Computed values

At the r²SCAN+rVV10 level, triclinic CH$_7$N$_7$O$_4$ in No. 2 shows an elastic constant (C24) of 1.7 GPa, an elastic constant (C25) of -1.4 GPa, an elastic constant (C26) of 0.5 GPa, an elastic constant (C34) of -10.4 GPa, an elastic constant (C35) of -0.5 GPa and an elastic constant (C36) of -0.2 GPa. According to r2SCAN, tetragonal Pd$_2$FeTi in No. 123 has an elastic constant (C11) of 236 GPa, an elastic constant (C12) of 153 GPa, an elastic constant (C13) of 123 GPa, an elastic constant (C33) of 281 GPa, an elastic constant (C44) of 104 GPa and an elastic constant (C66) of 137 GPa.